Calculated properties

trigonal CdZnTe2 (space group No. 156) by GGA-PBE -> lattice constant a 4.496 Å, lattice constant c 7.434 Å
PbSnSTe (space group R3m) by GGA-PBE -> lattice constant a 4.388 Å, lattice constant c 21.60 Å, density 6.716 g/cm³, mean distance to the nearest neighbour 3.020 Å, shortest distance between two atoms 2.959 Å
tetragonal ZrTa7C8 (space group No. 139) by GGA-PBEsol -> lattice constant a 4.472 Å, lattice constant c 17.84 Å
Cu3Al2 (space group C2/m) by GGA-PBE -> lattice constant a 8.274 Å, lattice constant b 3.678 Å, lattice constant c 5.921 Å, density 6.213 g/cm³, mean distance to the nearest neighbour 2.574 Å, β of the conventional cell 133.5 °; vs experiment: Cu3Al2 (δ): density 6.25 g/cm³
Ba2HfZrO6 (space group P4/mmm) by GGA-PBE -> lattice constant a 5.969 Å, lattice constant c 4.220 Å
trigonal Ti3CN2 (space group No. 164), Mo_Ti defect (next to 6 N), with 8.33% molybdenum by GGA-PBE -> lattice constant a 3.031 Å, lattice constant c 7.410 Å, mean distance from the doped site to its 6 nearest neighbours 2.174 Å, change in volume per atom 0.351 %
tetragonal LiF (space group No. 139), Zn_Li defect, doped at 1 in 16, biaxially strained by +0.5% in the (001) plane by GGA-PBE -> lattice constant a 2.885 Å, lattice constant c 4.240 Å, mean distance from the doped site to its 6 nearest neighbours 2.251 Å, change in volume per atom 4.609 %
tetragonal NaAlSi (space group No. 129), Ge_Al defect, 1 out of 8 by r²SCAN -> lattice constant a 4.130 Å, lattice constant c 7.271 Å, mean distance from the doped site to its 4 nearest neighbours 2.563 Å, change in volume per atom 0.708 %